compound & symmetry & case & method & remark & result \\
\hline
tetragonal Ti2HfSn3O9 & P4mm, no. 99 & same cell size and shape as Pb3HfTi2O9 & DFT (PBE) & - & mean NN distance 2.009 Å; mean Sn-site bond distance (CN = 4) 2.401 Å \\
monoclinic ordered W0.5Mo0.5O3 & P21, no. 4 & [010] axis strained by +3%, remaining dimensions unchanged & DFT (PBEsol) & - & mean NN distance 1.787 Å \\
tetragonal CsO2 & I4/mmm & -3.6% biaxial strain in the (001) plane, other dimensions held & DFT (PBEsol) & - & mean NN distance 1.860 Å; minimum first-shell coordination distance d_min of Cs 2.902 Å; longest center-to-vertex distance in the Cs coordination polyhedron 3.022 Å \\
tetragonal RuIr & P4/mmm, no. 123 & same cell size and shape as IrMn & DFT (PBEsol) & - & mean NN distance 2.596 Å; mean Ru-site bond distance (CN = 12) 2.618 Å \\
trigonal Au3CuSn4 & P-3m1, no. 164 & (0001) biaxial strain, ε_∥ = +2%, ε_⊥ = 0 & DFT (PBE) & - & mean NN distance 2.788 Å; minimum first-shell coordination distance d_min of Sn 2.846 Å; longest center-to-vertex distance in the Sn coordination polyhedron 2.951 Å \\
tetragonal GeBiGaSe4 & I-4m2, no. 119 & same cell size and shape as GeBiSbSe4 & DFT (PBEsol) & - & mean NN distance 2.746 Å; mean Ga-site bond distance (CN = 6) 2.770 Å \\
triclinic ordered Ge0.5Si0.5O2 & P1, no. 1 & C2 atomic arrangement with 25% mixed pairs & DFT (PBE) & doubtful & mean NN distance 1.694 Å \\
BiSb3Se6 & - & two-dimensional (2D) nanosheet & DFT (PBEsol) & - & mean NN distance 2.800 Å; thickness between the outermost atoms 6.900 Å; a-axis length 4.017 Å; cell length b 6.972 Å; average distance from the Se site to the atoms in its nearest-neighbour shell 2.892 Å \\
NaAsSeTe & P3m1 & on the lattice of NaSbSeTe & DFT (PBEsol) & - & mean NN distance 2.708 Å; mean As-site bond distance (CN = 4) 2.814 Å \\
orthorhombic CuNiRu & Fmm2, no. 42 & same cell size and shape as CoNiCu & DFT (PBE) & - & mean NN distance 2.407 Å; mean Ru-site bond distance (CN = 14) 2.646 Å \\
cubic Rb2TeBrF6 & Fm-3m, no. 225 & same cell size and shape as Cs2TeBrF6 & r2SCAN meta-GGA & - & mean NN distance 2.411 Å; mean Rb-site bond distance (CN = 12) 3.553 Å \\
tetragonal Zn2NCl & P-4m2, no. 115 & same cell size and shape as Mn2NCl & DFT (PBEsol) & - & mean NN distance 2.007 Å; mean Zn-site bond distance (CN = 2) 1.866 Å \\